First-principles data

Within r2SCAN+rVV10, Cu2Sn3SiN4 (P21) (remark: the magnetic order is undecided) is found to have a net magnetization of 0.02 μ_B/atom.